Computed values

According to r2SCAN, Mg at the Σ7 (21-30)[0001] symmetric tilt grain boundary in hcp Ru (one solute atom per 0.61 nm²) (remark: this method missed its lab check) has a segregation energy from a substitutional site in bulk Ru (negative if bound) (most stable site) of -1.65 eV.